According to PBE+D3(BJ), a freestanding sheet of WSTe has an a-axis length of 3.324 Å, a mean nearest-neighbor separation of 2.524 Å and a vertical distance between the top and bottom atoms of 3.407 Å.